Simulation summary

| Compound | System | Functional | Remark | Initial-state O 1s binding energy relative to the average for oxygen in the defect-free film [eV] | Initial-state O 1s core-level shift (CLS) from the same atom's binding energy in the pristine structure [eV] |
|---|---|---|---|---|---|
| amorphous InGaZnO₄ | O atom (bonded to 1 Ga and 2 Zn; 3.87 Å from the defect) at interstitial H (charge +1; as a hydroxyl; nearest metals Zn at 2.4 Å, Zn at 2.5 Å, Zn at 2.5 Å, In at 2.7 Å and Ga at 2.9 Å) | DFT (r2SCAN) | not checked against measurements; a learned potential made the glass; without the cell's charged background, about 0.2 eV higher per unit of positive charge; with the core hole its sign may differ | -0.32 | 0.02 |
| amorphous 2:1:1 indium-gallium-zinc oxide | O atom (bonded to 3 In and 1 Zn; 3.73 Å from the defect) at an O vacancy holding one H (charge -1; as H on metal; the missing O was bonded to 2 In and 1 Ga; nearest metals In at 1.9 Å, Ga at 2.1 Å, In at 2.3 Å, Zn at 2.7 Å and Zn at 3.2 Å) | DFT (r2SCAN) | not checked against measurements; a learned potential made the glass; it may ionize in a larger cell; metals trap two of the electrons, and in HSE06 such forms are almost never as stable as charge +1; without the cell's charged background, about 0.2 eV higher per unit of positive charge; with the core hole its sign may differ | -0.08 | -0.10 |